{"compound": "Ge5Si", "space_group": "P3m1", "system": "+2.25% biaxial strain in the (11-20) plane", "method": "DFT (PBEsol)", "out-of-plane strain normal to (11-20) [%]": -0.934}
{"compound": "AlBN2", "space_group": "R3m", "system": "ε_biax = -1% in the (11-20) plane", "method": "DFT (PBEsol)", "out-of-plane strain normal to (11-20) [%]": 0.652}